At the DFT-r2SCAN level, TaVMo₆ (P4/mmm) shows a K0 of 256 GPa.